Q: What does transition-state theory on r2SCAN+rVV10 give for a single vanadium adatom supported on monolayer ZrS₂ in the 1T phase (remark: this method missed its lab check on barriers; may depend on the cell and k-mesh)?
A: The rate per path of hopping in the easiest direction (25 °C) is 0.041 s⁻¹, the rate per path of hopping in the easiest direction (100 °C) is 28 s⁻¹, the rate per path of hopping in the easiest direction (250 °C) is 49000 s⁻¹ and the rate per path of hopping in the easiest direction (400 °C) is 3.1e+06 s⁻¹.

Q: What does transition-state theory on PBEsol with r2SCAN+rVV10's prefactor give for a single W adatom on Ta(110) under 3% of biaxial compression (remark: not checked against measurements)?
A: The rate per path of hopping in the easiest direction (25 °C) is 0.92 s⁻¹, the rate per path of hopping in the easiest direction (100 °C) is 280 s⁻¹, the rate per path of hopping in the easiest direction (250 °C) is 190000 s⁻¹ and the rate per path of hopping in the easiest direction (400 °C) is 7e+06 s⁻¹.

Task: estimate the transition-state theory on RPBE result for one Al adatom on strained Co(0001) (εxx = εyy = +3%) (remark: not checked against measurements; only a scale, as the barrier is under 3 kT).
Answer: rate per path of hopping in the easiest direction (25 °C) 5.6e+11 s⁻¹, rate per path of hopping in the easiest direction (100 °C) 7.4e+11 s⁻¹, rate per path of hopping in the easiest direction (250 °C) 1e+12 s⁻¹ and rate per path of hopping in the easiest direction (400 °C) 1.2e+12 s⁻¹

Q: What does transition-state theory on r2SCAN+rVV10 give for an isolated F adatom on Os(0001) (remark: this method missed its lab check on barriers)?
A: The rate per path of hopping in the easiest direction (25 °C) is 3.3e+09 s⁻¹, the rate per path of hopping in the easiest direction (100 °C) is 1.4e+10 s⁻¹, the rate per path of hopping in the easiest direction (250 °C) is 7.6e+10 s⁻¹ and the rate per path of hopping in the easiest direction (400 °C) is 1.9e+11 s⁻¹.

Task: estimate the transition-state theory on rev-vdW-DF2 result for an isolated Zn adatom on F-covered Si(111) (F bound 1:1 to the top-layer Si atoms) (remark: the same calculation in r2SCAN+rVV10 missed its lab check on barriers; an idealized termination; the prefactor is assumed, and may be tenfold off; only a scale, as the barrier is under 3 kT).
Answer: rate per path of hopping in the easiest direction (25 °C) 4.2e+12 s⁻¹, rate per path of hopping in the easiest direction (100 °C) 5.7e+12 s⁻¹, rate per path of hopping in the easiest direction (250 °C) 8.7e+12 s⁻¹ and rate per path of hopping in the easiest direction (400 °C) 1.2e+13 s⁻¹

Task: estimate the transition-state theory on RPBE result for a lone Co adatom on the Mn-alloyed Al(111) surface, with Mn in 25% of top-layer sites (remark: not checked against measurements; a lower route may have been missed; a lower site may have been missed; the adatom is metastable, as it's lower once it enters or rearranges the surface; the adatom is partly embedded, or the surface buckles under it; functionals disagree on its spin; the added element's arrangement is assumed; the prefactor is assumed, and may be tenfold off).
Answer: rate per path of hopping in the easiest direction (25 °C) 9.5e-07 s⁻¹, rate per path of hopping in the easiest direction (100 °C) 0.0072 s⁻¹, rate per path of hopping in the easiest direction (250 °C) 210 s⁻¹ and rate per path of hopping in the easiest direction (400 °C) 65000 s⁻¹

Task: estimate the transition-state theory on PBEsol with r2SCAN+rVV10's prefactor result for an isolated Sb adatom on Au(100) (remark: the same calculation in r2SCAN+rVV10 missed its lab check on barriers).
Answer: rate per path of hopping in the easiest direction (25 °C) 0.00010 s⁻¹, rate per path of hopping in the easiest direction (100 °C) 0.19 s⁻¹, rate per path of hopping in the easiest direction (250 °C) 1100 s⁻¹ and rate per path of hopping in the easiest direction (400 °C) 130000 s⁻¹

Task: estimate the transition-state theory on RPBE with r2SCAN+rVV10's prefactor result for a single Nb adatom on Cu(110) (remark: the same calculation in r2SCAN+rVV10 missed its lab check on barriers; the adatom is metastable, as it's lower once it enters or rearranges the surface; functionals disagree on its spin; only a scale, as the barrier is under 3 kT).
Answer: rate per path of hopping in the easiest direction (400 °C) 1.5e+11 s⁻¹

Q: What does transition-state theory on HSE06//r2SCAN+rVV10 with r2SCAN+rVV10's prefactor give for an isolated Ru adatom on monolayer WS₂ under 1.5% biaxial tensile strain (remark: the same calculation in r2SCAN+rVV10 missed its lab check on barriers)?
A: The rate per path of hopping in the easiest direction (25 °C) is 0.0045 s⁻¹, the rate per path of hopping in the easiest direction (100 °C) is 6.6 s⁻¹, the rate per path of hopping in the easiest direction (250 °C) is 27000 s⁻¹ and the rate per path of hopping in the easiest direction (400 °C) is 2.7e+06 s⁻¹.

Q: What does transition-state theory on r2SCAN+rVV10 give for a single Cu adatom on N-covered Ru(0001) (θ_N = 0.25 ML) (remark: not checked against measurements; the slab's magnetism may be an artefact; the added element's arrangement is assumed; the prefactor is assumed, and may be tenfold off; only a scale, as the barrier is under 3 kT)?
A: The rate per path of hopping in the easiest direction (400 °C) is 8.9e+11 s⁻¹.

Task: estimate the transition-state theory on RPBE with r2SCAN+rVV10's prefactor result for an isolated In adatom on W(100) (remark: the same calculation in r2SCAN+rVV10 missed its lab check on barriers).
Answer: rate per path of hopping in the easiest direction (25 °C) 220 s⁻¹, rate per path of hopping in the easiest direction (100 °C) 25000 s⁻¹, rate per path of hopping in the easiest direction (250 °C) 5.5e+06 s⁻¹ and rate per path of hopping in the easiest direction (400 °C) 1.1e+08 s⁻¹

Q: What does transition-state theory on r2SCAN+rVV10 give for an isolated Sn adatom on Ir(111) (remark: this method missed its lab check on barriers)?
A: The rate per path of hopping in the easiest direction (25 °C) is 7e+09 s⁻¹, the rate per path of hopping in the easiest direction (100 °C) is 2e+10 s⁻¹ and the rate per path of hopping in the easiest direction (250 °C) is 6.9e+10 s⁻¹.

Q: What does transition-state theory on PBEsol with r2SCAN+rVV10's prefactor give for a single Ti adatom on Mo(211) (remark: the same calculation in r2SCAN+rVV10 missed its lab check on barriers)?
A: The rate per path of hopping in the easiest direction (25 °C) is 260000 s⁻¹, the rate per path of hopping in the easiest direction (100 °C) is 6.9e+06 s⁻¹, the rate per path of hopping in the easiest direction (250 °C) is 2.8e+08 s⁻¹ and the rate per path of hopping in the easiest direction (400 °C) is 2.2e+09 s⁻¹.

Task: estimate the transition-state theory on PBEsol with r2SCAN+rVV10's prefactor result for an isolated Pd adatom on Rh(100) (remark: the same calculation in r2SCAN+rVV10 missed its lab check on barriers).
Answer: rate per path of hopping in the easiest direction (25 °C) 0.030 s⁻¹, rate per path of hopping in the easiest direction (100 °C) 19 s⁻¹, rate per path of hopping in the easiest direction (250 °C) 30000 s⁻¹ and rate per path of hopping in the easiest direction (400 °C) 1.8e+06 s⁻¹

Task: estimate the transition-state theory on r2SCAN+rVV10 result for an isolated Ru adatom on monolayer WSe₂ under 3% biaxial tensile strain (remark: this method missed its lab check on barriers).
Answer: rate per path of hopping in the easiest direction (25 °C) 2.1e-05 s⁻¹, rate per path of hopping in the easiest direction (100 °C) 0.069 s⁻¹, rate per path of hopping in the easiest direction (250 °C) 730 s⁻¹ and rate per path of hopping in the easiest direction (400 °C) 120000 s⁻¹

Q: What does transition-state theory on rev-vdW-DF2 with r2SCAN+rVV10's prefactor give for a lone Pd adatom on TiN(111) with a complete NH adlayer where the next N atoms would sit (remark: the same calculation in r2SCAN+rVV10 missed its lab check on barriers; an idealized termination; only a scale, as the barrier is under 3 kT)?
A: The rate per path of hopping in the easiest direction (25 °C) is 4.5e+10 s⁻¹, the rate per path of hopping in the easiest direction (100 °C) is 8e+10 s⁻¹, the rate per path of hopping in the easiest direction (250 °C) is 1.5e+11 s⁻¹ and the rate per path of hopping in the easiest direction (400 °C) is 2.2e+11 s⁻¹.

Q: What does transition-state theory on rev-vdW-DF2 with r2SCAN+rVV10's prefactor give for a single Ta adatom on clean α-Al₂O₃(0001) (remark: the same calculation in r2SCAN+rVV10 missed its lab check on barriers; assumes that the spin changes freely along the path)?
A: The rate per path of hopping in the easiest direction (25 °C) is 1.6e-10 s⁻¹, the rate per path of hopping in the easiest direction (100 °C) is 5.5e-06 s⁻¹, the rate per path of hopping in the easiest direction (250 °C) is 0.79 s⁻¹ and the rate per path of hopping in the easiest direction (400 °C) is 580 s⁻¹.

Q: What does transition-state theory on PBEsol give for one Cl adatom on bare α-quartz SiO₂(0001) with a siloxane-closed (Si–O–Si) termination (remark: the same calculation in r2SCAN+rVV10 missed its lab check on barriers; the prefactor is assumed, and may be tenfold off)?
A: The rate per path of hopping in the easiest direction (25 °C) is 6e+10 s⁻¹ and the rate per path of hopping in the easiest direction (100 °C) is 1.9e+11 s⁻¹.

Task: estimate the transition-state theory on HSE06//r2SCAN+rVV10 with r2SCAN+rVV10's prefactor result for a single Ti adatom on monolayer h-BN (remark: the same calculation in r2SCAN+rVV10 missed its lab check on barriers).
Answer: rate per path of hopping in the easiest direction (25 °C) 9.8e+09 s⁻¹, rate per path of hopping in the easiest direction (100 °C) 3.4e+10 s⁻¹ and rate per path of hopping in the easiest direction (250 °C) 1.5e+11 s⁻¹

Q: What does transition-state theory on RPBE with r2SCAN+rVV10's prefactor give for one adsorbed Ge atom on the bare (100) surface of TiC (remark: the same calculation in r2SCAN+rVV10 missed its lab check on barriers)?
A: The rate per path of hopping in the easiest direction (25 °C) is 1.7e+10 s⁻¹ and the rate per path of hopping in the easiest direction (100 °C) is 4.1e+10 s⁻¹.

Task: estimate the transition-state theory on RPBE with PBEsol's prefactor result for an isolated Fe adatom on Ti(0001) (remark: the same calculation in r2SCAN+rVV10 missed its lab check on barriers; functionals disagree on its spin).
Answer: rate per path of hopping in the easiest direction (25 °C) 2e+09 s⁻¹, rate per path of hopping in the easiest direction (100 °C) 8.3e+09 s⁻¹, rate per path of hopping in the easiest direction (250 °C) 4.3e+10 s⁻¹ and rate per path of hopping in the easiest direction (400 °C) 1.1e+11 s⁻¹

Q: What does transition-state theory on HSE06//r2SCAN+rVV10 give for a single yttrium adatom supported on monolayer SnS₂ in the 1T phase (remark: the same calculation in r2SCAN+rVV10 missed its lab check on barriers; the program warned about an electronic state; may depend on the cell and k-mesh; the prefactor is assumed, and may be tenfold off)?
A: The rate per path of hopping in the easiest direction (25 °C) is 0.0090 s⁻¹, the rate per path of hopping in the easiest direction (100 °C) is 11 s⁻¹, the rate per path of hopping in the easiest direction (250 °C) is 38000 s⁻¹ and the rate per path of hopping in the easiest direction (400 °C) is 3.7e+06 s⁻¹.

Task: estimate the transition-state theory on RPBE with r2SCAN+rVV10's prefactor result for an isolated Rh adatom on Pt(100) (remark: the same calculation in r2SCAN+rVV10 missed its lab check on barriers; functionals disagree on its spin).
Answer: rate per path of hopping in the easiest direction (25 °C) 1.4e-05 s⁻¹, rate per path of hopping in the easiest direction (100 °C) 0.043 s⁻¹, rate per path of hopping in the easiest direction (250 °C) 410 s⁻¹ and rate per path of hopping in the easiest direction (400 °C) 65000 s⁻¹

Task: estimate the transition-state theory on r2SCAN+rVV10 result for a single S adatom on bare NiSi(010), in the setting Pnma, whose b is the shortest axis (remark: this method missed its lab check on barriers; probably depends on the cell's size; the thin slab distorts; the surface is metastable, as it has a lower form).
Answer: rate per path of hopping in the easiest direction (25 °C) 0.39 s⁻¹, rate per path of hopping in the easiest direction (100 °C) 180 s⁻¹, rate per path of hopping in the easiest direction (250 °C) 190000 s⁻¹ and rate per path of hopping in the easiest direction (400 °C) 8.9e+06 s⁻¹